Calculated properties

Compound & Symmetry & System & Functional & Surface formation energy [J m-2] \\
\hline
LaCdAsSe & P3m1 & (11-20) surface & r2SCAN+rVV10 & 0.79 \\
Zn5Ga3Al2As5S5 & Pmm2 & (010) surface & r2SCAN meta-GGA & 0.48 \\